DFT results

formula  system  functional  remark  result
wz-Al$_{0.67}$Sc$_{0.33}$N:Mg,Si with 2.08% Mg and 2.08% Si as percentages of all cation sites  fully relaxed, single Al$_{30}$Sc$_{16}$SiMgN$_{48}$ SQS  r2SCAN+rVV10  -  longitudinal sound speed along c at open circuit 8.82 km/s
4H-silicon carbide  Ti-for-Si substitution next to a C interstitial, lowest-energy configuration for each charge state  hybrid DFT (HSE06)  not checked against measurements  relaxation volume (charge 0) 15.1 Å³; slope of the formation energy with tensile biaxial strain in the (001) plane (charge 0) -540 meV/%; slope of the formation energy with tensile strain under uniaxial stress along [100] (charge 0, minimum over orientations) -261 meV/%; slope of the formation energy with tensile strain under uniaxial stress along [100] (charge 0, maximum over orientations) -118 meV/%